harmonic transition-state theory on rev-vdW-DF2 run on RuCl* → Ru* + Cl* on Ru(0001) (remark: this method missed its lab check on barriers) finished: log10 of the forward rate constant in s⁻¹ at 200 °C = 7.8, log10 of the forward rate constant in s⁻¹ at 300 °C = 8.6, log10 of the forward rate constant in s⁻¹ at 400 °C = 9.1, log10 of the reverse rate coefficient in s⁻¹ per surface site at 300 °C, for unit coverages of the reacting species = 8.0
HSE06 on r2SCAN+rVV10 geometries run on free-standing (111) slab of polar orthorhombic (Pca21) HfO₂ with 3 cation layers, bulk polarization along c, pristine surfaces (remark: not checked against measurements; the k-mesh can miss a band edge) finished: electron affinity E_vac − EC (bulk EC, surface with positive bound polarization charge) = 1.37 eV, Eea relative to the bulk conduction-band edge (negatively polarised face) = 2.63 eV
r2SCAN on HSE06 geometries run on HfSiO4 in I41/amd, N on O's site, charge 0, spin 1/2, about Cs symmetry, nucleus: O with 1 Si at 1.63 Å and 2 Hf at 2.11 to 2.26 Å, 3.04 Å from the atom with the most spin, mean of 2 alike finished: ¹⁷O nuclear quadrupole coupling e²Qq/h = -2.56 MHz, Voronoi atomic spin population ρ = 0.010 electrons
RPBE//rev-vdW-DF2 run on AlClI(a) → AlCl(a) + I(a) on IrAl(110)-Al/Ir (remark: this method puts whole depositions too far uphill) finished: ΔE of reaction with adsorbates at infinite separation = -0.47 eV
transition-state theory on optB88-vdW//r2SCAN+rVV10 run on clean Mo(110), reaction Mo(NtBu)2(NMe2)2 → Mo(NtBu)(NMe2)2* + NtBu* (Mo(NtBu)2(NMe2)2 = bis(tert-butylimido)bis(dimethylamido)molybdenum) at a full inhibitor layer of acetylacetone (enol) (bound by Hacac → C5H7O2* + ½ H2; 3.3 per nm²), less one molecule per cell,, 1.54 nm² slab cell, gas phase at 10 Pa (remark: not checked against measurements; from a constrained structure, not a true saddle; its electronic state is in doubt; with estimated vibrations) finished: log k (base 10, k in s⁻¹) for the surface reaction from the adsorbed state at 250 °C = -36.2
optB88-vdW//r2SCAN+rVV10 run on bare W(110), reaction OctPO3H2 → C8H18O3P* + H* (by C-H scission; OctPO3H2 = octylphosphonic acid), 1.48 nm² cell (remark: not checked against measurements) finished: reaction energy from the separated reactants to the adsorbed products, with the surface annealed = -2.57 eV
LC-ωPBE-D3(BJ)/SMD//B3LYP-D4 run on the aqueous cleavage of the Sn-O bond of Sn(OH)3-OSn(OH)3 (a cluster model of SnO2) by HF, 1 further explicit water, etchant at 1 mol/L, a path on which the metal first binds the new group (remark: this method missed its lab check; the change with temperature is unreliable; the metal has fewer neighbors than in many solids, so may react far more easily than its film; the metal may hold too few waters; ωB97M-V's barriers on metals are below measured ones; forms with a further bridge, which can be much lower, were left out) finished: log₁₀(k_TST/s⁻¹) per bond (80 °C, [etchant] = 1 M) = 4.7
r2SCAN run on Pca2₁ ZrO₂ with 12.5% Bi on cation sites, compensated by vacancies on 3.12% of O sites, unstressed, one Zr₂₈Bi₄O₆₂ special quasi-random structure, single-domain, long axis labelled 1, positive 3 along the polarization relative to the fluorite parent phase (remark: not checked against measurements) finished: elastic constant C44 = 73 GPa, elastic constant C55 = 42 GPa, elastic constant C66 = 88 GPa
B3LYP-D4/C-PCM with 12 explicit outer waters run on aqueous [MnCl2(H2O)4], octahedral, sextet finished: mean Mn–Cl bond distance = 2.619 angstrom, Mn–water bond distance (avg.) = 2.220 angstrom, number of solute–H···OH₂ hydrogen bonds to the outer waters = 8, number of H-bonds accepted by the solute from the outer waters = 9
HSE06-D3(BJ) on r2SCAN+rVV10 geometries run on isolated helium atom on freestanding graphene with a one-ring, six-atom nanopore whose 6 rim carbons are replaced by oxygen (remark: r2SCAN+rVV10 missed its lab check on the few such cases measured) finished: physical adsorption energy (negative = energetically favorable) = -0.025 eV
HSE06 run on m-ZrO₂, (Cl_O + V_O) complex, charge -2, spin 1/2, on the O site with 4 Zr at a mean 2.21 Å and the O site with 3 Zr at a mean 2.09 Å, about C1 symmetry, nucleus: Zr with 5 O at 2.13 to 2.45 Å and 1 Cl at 2.41 Å, 3.19 Å from the atom with the most spin (remark: hardly checked against measurements for such a metal; much of the isotropic part may be the PAW potential's error; the isotropic part is numerically unsure by about 3 MHz; the orbital term is left out, and may be large; the isotropic part lacks core polarization) finished: ⁹¹Zr Fermi contact term A_iso = -4.78 MHz
r2SCAN+rVV10 run on Ni(acac)2 adsorbed on hydroxylated α-Al2O3(0001), with 15.3 bridging OH per nm², coverage 0.73 per nm², intact finished: surface deformation energy = 0.10 eV, adsorbate strain energy (distortion/interaction analysis) = 0.11 eV, adsorbate-slab interaction energy, excluding deformation energies = -1.88 eV, nonlocal correlation contribution to the adsorption energy (dispersion) = -0.86 eV